DFT results

r²SCAN run on BaCaPd (P21/m, monoclinic) finished: mean atomic volume = 34.4 Å³ per atom
r2SCAN shifted to the HSE06 gap+SOC run on CsNa2SbBr6 (R3, rhombohedral) finished: lowest photon energy with direct absorption coefficient α_dir ≥ 1 μm⁻¹ = 3.62 eV, calculated E_onset − E_g = 0.01 eV, lowest photon energy with direct absorption coefficient α_dir ≥ 10 μm⁻¹ = 3.62 eV, coefficient of direct absorption for 589 nm light = 0.00 per μm, ideal solar cell efficiency for a 0.5 μm thick absorber with direct absorption only = 0.8 %
r²SCAN run on Cr2Ni5Rh2 (C2/m, monoclinic) finished: 46 component of the elastic stiffness tensor in Voigt notation = 0.5 GPa
r²SCAN run on ScMgSn (Pnma) finished: magnetic moment = 0.15 μB per atom
r2SCAN+rVV10 run on PtGeTe4 (C2/m) finished: unscreened free-electron (Drude) plasma energy = 4.11 eV, unscreened plasma energy (minimum over polarisation directions) = 3.25 eV, lowest volume plasmon energy E_p = 18.36 eV, localized surface plasmon resonance quality factor −ε_1/ε_2 at 633 nm = 0.24, solar absorptance of an opaque sample = 35 %, luminous transmittance T_lum for a 10 nm thin film = 17 %
r2SCAN+rVV10 run on Ba4PdBi8 (Pmm2) finished: mean net atomic charge of Ba from Bader analysis = 1.23 e, mean net atomic charge of Pd from Bader analysis = -0.62 e, mean net atomic charge of Bi from Bader analysis = -0.54 e
r²SCAN run on PbWO3(SeO3) (P-1, triclinic) finished: electron density-of-states effective mass = 3.3 m_0, N_C (300 K) = 1.5e+20 cm^-3, energy separation to the next conduction band = 0.00 eV, hole effective mass m_h* = 2.4 m_0, valence-band density-of-states effective mass = 3.1 m_0, effective DOS N_v (T = 300 K) = 1.3e+20 cm^-3
r²SCAN run on GdZnIn (P63/mmc) finished: C_abs/V of a small sphere in water (400–700 nm) = 16 μm²/μm³, C_abs/V of a small sphere in water (700–1350 nm) = 5.5 μm²/μm³
r²SCAN run on Sr3IrIn (Pmmn, orthorhombic) finished: G = 9.8 GPa, Young's modulus = 25.6 GPa, Poisson's ratio ν = 0.31, D_calc = 5.30 g/cm3, incompressibility K = 20.8 GPa, universal elastic anisotropy index = 3.0
r2SCAN+rVV10 run on GeTaF7 (P21/m, monoclinic) finished: unsigned quadrupole coupling constant (QCC) of Ta = 2555 MHz, frequency of the uppermost Ta NQR line = 524 MHz
r2SCAN+rVV10 run on NH4F·NH3 (Pca21, orthorhombic) finished: electron density-of-states effective mass = 0.56 m_0, N_C (300 K) = 1e+19 cm^-3, energy separation to the next conduction band = 2.06 eV, hole effective mass m_h* = 14 m_0, valence-band density-of-states effective mass = 14 m_0, effective DOS N_v (T = 300 K) = 1.3e+21 cm^-3
r²SCAN run on Mn4CrSe8 (R-3m, rhombohedral) finished: calculated energy gap for the semiconducting spin direction = 0.81 eV
r²SCAN run on Ti4CSb2N (P-3m1, trigonal) finished: zz component of the C electric-field-gradient tensor in its principal axis system = 0.15 ×10²¹ V/m², carbon electric field gradient (EFG) asymmetry parameter = 0.00, zz component of the Sb electric-field-gradient tensor in its principal axis system = -23.5 ×10²¹ V/m², antimony electric field gradient (EFG) asymmetry parameter = 0.00, unsigned quadrupole coupling constant (QCC) of Sb = 309 MHz, frequency of the uppermost Sb NQR line = 92.6 MHz
r²SCAN run on Zr3Pd2ZnAl3 (P-62m) finished: ρ × λ (worst axis) = 21.2 ×10⁻¹⁶ Ω m²
r²SCAN run on Y2PtAu (Fm-3m, cubic) finished: reflectance at a wavelength of 450 nm = 29 %, reflectance at a wavelength of 550 nm = 29 %, reflectance at a wavelength of 633 nm = 50 %, reflectance at a wavelength of 650 nm = 55 %
r²SCAN run on LaMgPd (P-62m) finished: Fermi-level DOS projected onto La 5d orbitals (per eV per La atom) = 1.19, Fermi-level DOS projected onto La 4f orbitals (per eV per La atom) = 0.13, Fermi-level DOS projected onto Pd 4d orbitals (per eV per Pd atom) = 0.12
r2SCAN+rVV10 run on LaAuTe (P4/nmm) finished: number of electrons in occupied 5d states per La atom = 2.0, number of electrons in occupied 4f states per La atom = 0.2, centre of gravity of the occupied La 4f states with respect to the Fermi energy = -2.18 eV, number of electrons in occupied 5d states per Au atom = 9.7, centre of gravity of the occupied Au 5d states with respect to the Fermi energy = -4.00 eV, number of electrons in occupied 5s states per Te atom = 1.7
r²SCAN run on Li6AuCd5 (Immm) finished: ħω_p = 6.92 eV, RMS Fermi velocity = 10.3 ×10⁵ m/s, product of electrical resistivity ρ and carrier mean free path λ = 11.2 ×10⁻¹⁶ Ω m², smallest principal plasma frequency = 6.72 eV, largest intraband plasma frequency = 7.14 eV, ρλ product along the best axis = 10.6 ×10⁻¹⁶ Ω m²
r2SCAN+U run on BiMnTeO6 (P21/c, monoclinic) finished: mean net atomic charge of Bi from Bader analysis = 2.12 e, mean net atomic charge of Mn from Bader analysis = 1.85 e, mean net atomic charge of Te from Bader analysis = 3.42 e, mean net atomic charge of O from Bader analysis = -1.23 e
r2SCAN+rVV10 run on CaTb2Te4 (P2/m, monoclinic) finished: mean atomic volume = 34.2 Å³ per atom
r²SCAN run on Y3Rh2Ga4 (C2/m, monoclinic) finished: CIELAB lightness L* = 78, CIELAB a* = 3, b* = 6, CIELAB chroma = 6
r²SCAN run on Sc5Rh4Si6 (Immm, orthorhombic) finished: number of electrons in occupied 3d states per Sc atom = 1.9, centre of gravity of the occupied Sc 3d states with respect to the Fermi energy = -2.02 eV, number of electrons in occupied 4d states per Rh atom = 8.4, centre of gravity of the occupied Rh 4d states with respect to the Fermi energy = -3.03 eV, number of electrons in occupied 3p states per Si atom = 3.0, centre of gravity of the occupied Si 3p states with respect to the Fermi energy = -3.35 eV
r²SCAN run on FeCo2 (I4/mmm, tetragonal) finished: ε_1 at 633 nm = -4.1, ε″(633 nm) = 15
r²SCAN run on Ru5CuAl6 (Immm, orthorhombic) finished: ħω_p = 4.07 eV, RMS Fermi velocity = 4.68 ×10⁵ m/s, product of electrical resistivity ρ and carrier mean free path λ = 15.4 ×10⁻¹⁶ Ω m², smallest principal plasma frequency = 3.08 eV, largest intraband plasma frequency = 4.69 eV, ρλ product along the best axis = 12.9 ×10⁻¹⁶ Ω m²